Simulation summary

Task: estimate the DFT-HSE06 result for Ca vacancy in breyite (CaSiO3) [P-1] (site 2i at 0.41 0.77 0.35).
Answer: charge-state transition level (2+/+) referenced to the VBM 0.14 eV, charge-state transition level (2+/+) under the CBM 6.46 eV, charge-state transition level (+/0) referenced to the VBM 0.70 eV, charge-state transition level (+/0) under the CBM 5.90 eV, charge-state transition level (0/-) referenced to the VBM 1.48 eV and charge-state transition level (0/-) under the CBM 5.13 eV